DFT results

We ran r²SCAN molecular dynamics on one impact of a neutral 15 eV Ar atom on bare amorphous InGaZnO4 (impacting along the normal, in-plane distances 0.86 Å from O (2.0 Å below the top) and 1.02 Å from Zn (2.0 Å below the top), at 0 K, when the force on the projectile peaks) (remark: one trajectory, not a mean; a learned potential made the glass) and found that its force experienced by the projectile is 27.1 eV/Å, its internuclear distance between the projectile and the closest Zn atom is 1.66 Å and its projectile position along the inward surface normal, with the highest host atom as zero is 0.79 Å.

When the Ga_Si–Mg_Si pair in α-quartz SiO2 (P3_221, #154) (charge 0, spin 1/2, about C1 symmetry, nucleus: Si with 4 O at 1.56 to 1.66 Å, 4.26 Å from the atom with the most spin) is calculated with DFT-HSE06 (remark: the isotropic part lacks core polarization), the ²⁹Si A-tensor principal component of least magnitude is -0.44 MHz, the intermediate-magnitude principal value of the ²⁹Si hyperfine tensor is -0.46 MHz and the ²⁹Si A-tensor eigenvalue of greatest magnitude is -1.24 MHz.

We ran harmonic transition-state theory on r²SCAN+rVV10//rev-vdW-DF2 on the reaction Mo(N(CH3)2)2* → Mo(CH3NCH2)(N(CH3)2)* + H* on Mo/Si-terminated tetragonal MoSi2(110) (remark: the same calculation in rev-vdW-DF2 missed its lab check on barriers; the barrier may be too low, as DFT didn't follow the whole path) and found that its log10 k_fwd (s⁻¹) at 200 °C is 6.7, its log10 k_fwd (s⁻¹) at 300 °C is 7.7, its log10 k_fwd (s⁻¹) at 400 °C is 8.5 and its common logarithm of the rate constant of the back reaction in s⁻¹ per site, at 300 °C and unit coverages is 6.8.

When the seventh transition state in the aqueous cleavage of the Si-O bond of Si(NH2)2(OH)-OSiH3 (a cluster model of silicon oxynitride) by H3PO4 with H3O⁺ (3 further explicit waters, etchant at 1 mol/L, its parts already together, associative path; at this point: H transfer) is calculated with B3LYP-D4/C-PCM, the Si–O distance to the leaving group is 1.826 Å and the magnitude of the imaginary wavenumber is 505 cm-1.

We ran HSE06 on r²SCAN geometries on an O atom (bonded to 1 In and 3 Zn; 3.11 Å from the defect) at an O vacancy (charge 0; the missing O was bonded to 2 In and 2 Zn; nearest metals In at 1.8 Å, Zn at 1.8 Å, Zn at 2.5 Å, In at 2.7 Å and Zn at 3.1 Å) in amorphous indium zinc oxide with an atomic In:Zn ratio of 1:2 (remark: such values missed their lab check; a learned potential made the glass) and found that its ¹⁷O quadrupolar coupling constant C_Q is -3.30 MHz.

We ran r²SCAN+rVV10//rev-vdW-DF2 on the Langmuir–Hinshelwood step acac(a) + N2H4(a) → Hacac(a) + NH2NH(a) over Rh(100) (Hacac: acetylacetone (enol), acac: acetylacetonate) (remark: not checked against measurements) and found that its ΔE of reaction with adsorbates at infinite separation is -0.47 eV.

We ran transition-state theory with Eckart tunneling on PW6B95-D3(BJ)//ωB97X-D3(BJ) on NbI5 + SiH2Cl2 → Nb(SiHCl2)I4 + HI (silylation, gas phase) (remark: not checked against measurements) and found that its log₁₀ of the rate coefficient in cm³ molecule⁻¹ s⁻¹ at 100 °C in the high-pressure limit is -26.3, its log₁₀ of the rate coefficient in cm³ molecule⁻¹ s⁻¹ at 200 °C in the high-pressure limit is -24.1, its log₁₀ of the rate coefficient in cm³ molecule⁻¹ s⁻¹ at 300 °C in the high-pressure limit is -22.6 and its log₁₀ of the rate coefficient in cm³ molecule⁻¹ s⁻¹ at 400 °C in the high-pressure limit is -21.5.

When aqueous [Zr(C2H4NO2)(C2H5NO2)(OH)(H2O)3]²⁺ (pentagonal bipyramidal, singlet, ligand bound by 1 amine N and 2 carboxyl O, protonated at amine N; ligand, in any protonation state: glycinate) is calculated with B3LYP-D4/C-PCM with no outer waters, the O–H bond length of the H with the most positive partial charge is 0.972 Å, the zero-point vibrational energy is 634.7 kJ mol⁻¹ and the Zr coordination number is 7.